an N vacancy with added O near the interface of Si3N4 on the polar faces of GaN (1.2 Å into the amorphous Si3N4 from interface 1, the Ga face, (0001), of GaN against Si3N4) was studied in r²SCAN (remark: one site in one model; not checked against measurements), where its E_bind of O (isolated-atom reference, positive = stable against loss of the atom), same charge +1 with and without the atom equals 8.92 eV, its binding energy of O in the p-type limit (EF at the GaN VBM, free-atom reference, positive if bound) equals 8.42 eV, its O binding energy relative to the gas-phase atom (positive when bound, EF midway between the VBM and CBM of GaN) equals 8.92 eV and its oxygen binding energy referenced to the isolated atom in the n-type limit (Fermi energy at the CBM of GaN, positive if favorable) equals 8.63 eV.